DFT results

formula, symmetry, method, computed bandgap [eV]
Cu1 Ga2 S4, P-3m1, r²SCAN-L, 0.00
Cu1 P2 Si1, Ima2, r2SCAN meta-GGA, 0.00